Simulation summary

When N at the C position (NC) (site 2 of 6) in C6 Si5 Sn1 [P3m1] (on 1 of 24 sublattice sites) is calculated with PBEsol, the substitution energy E_sub is -0.41 eV.
When Se at the P position (SeP) in As1 Ga3 N1 P1 [P3m1] (on 1 of 4 sublattice sites) is calculated with PBE, the substitution energy E_sub is -0.08 eV.
We ran PBE on Ga at the Sc position (GaSc) in orthorhombic perovskite ScAlO3 (on 1 of 8 sublattice sites) (remark: doubtful: it includes the strain energy of another functional's geometry) and found that its substitution energy E_sub is 4.93 eV.
When Ga at the Hg position (GaHg) in Hg1 La1 [P4/mmm] (+3% (001) epitaxial strain, dopant fraction 1/16) is calculated with r2SCAN, the substitution energy E_sub is -0.14 eV.
We ran PBE on Ga at the Ge position (GaGe) in ordered Ge0.25Si0.75 [R3m] (on 1 of 7 sublattice sites) and found that its substitution energy E_sub is 0.60 eV.
We ran optB88-vdW on As at the N position (AsN) (site 2 of 7) in Al1 Ga1 In5 N7 [Cm] (on 1 of 21 sublattice sites) (remark: doubtful: it includes the strain energy of another functional's geometry) and found that its substitution energy E_sub is 1.86 eV.
When Sb at the Ge position (SbGe) (site 1 of 2) in ordered Ge1.5Si1.5N4 [C2] (on 1 of 6 sublattice sites) is calculated with MACE-MPA-0 (machine-learned potential), the substitution energy E_sub is 2.44 eV.
We ran PBE on Sn at the Ti position (SnTi) in a sheet of ordered TiCl1.5Br1.5 (on 1 of 8 sublattice sites) and found that its substitution energy E_sub is 1.72 eV.
When Sr at the Na position (SrNa) (site 2 of 2) in Al1 In1 Na2 O12 Si4 [C2] (on 1 of 4 sublattice sites) is calculated with AM05 (remark: doubtful: it includes the strain energy of another functional's geometry), the substitution energy E_sub is -0.13 eV.
When P substituting for S (site 1 of 3) in W4Se5S3 [Cm] (1 in 6) is calculated with SevenNet-0+D3(BJ) (machine-learned potential), the substitution energy E_sub is 1.00 eV.
When As substituting for Se in pyrite-type ZnSe2 [Pa-3] (1 in 16) is calculated with SevenNet-l3i5+D3(BJ) (machine-learned potential), the substitution energy E_sub is 0.50 eV.
We ran PET-OMat-S (machine-learned potential) on Pt at the Li position (PtLi) (site 1 of 2) in Li2 Nb1 O6 Ta1 [R3] (on 1 of 8 sublattice sites) and found that its substitution energy E_sub is 6.38 eV.
We ran SevenNet-l3i5 (machine-learned potential) on Sb at the Ge position (SbGe) in ordered Ge0.75Si0.25O2 [R-3] (on 1 of 6 sublattice sites) and found that its substitution energy E_sub is 0.78 eV.
We ran PET-OMAD-S (machine-learned potential) on P at the C position (PC) in C1 N1 Ti1 Zr1 [R3m] (on 1 of 7 sublattice sites) and found that its substitution energy E_sub is 0.84 eV.
When Mg substituting for Hg (site 2 of 2) in CdHg3Se4 [P-42m] (under -0.5% of biaxial strain in the (001) plane, 1 in 12) is calculated with LDA (remark: doubtful: it includes the strain energy of another functional's geometry), the substitution energy E_sub is -1.97 eV.
We ran PBE on vanadium at the Zr position (next to 6 O) in O3 Se1 Zr2 [Pmm2] (on 1 of 8 sublattice sites) and found that its substitution energy E_sub is 3.53 eV.